formula, space group, method, average volume per atom [Å3/atom]
AlGaPt2Y, I-4m2, DFT-r2SCAN, 18.5
Hf3YN4, P63/mmc, DFT-r2SCAN, 12.2
Y4SbSe2, Cmcm, r2SCAN+rVV10, 26.4
ZrHSeCl, R3m, r2SCAN+rVV10, 18.0
C14H8Cl4N2OS, P-1, r2SCAN+rVV10, 12.2
RuGaBa2O6, Fm-3m, DFT-r2SCAN, 12.7
ZrCo4B4, P42/n, DFT-r2SCAN, 9.2
Ti2ULi6N6, P-31m, DFT-r2SCAN, 9.7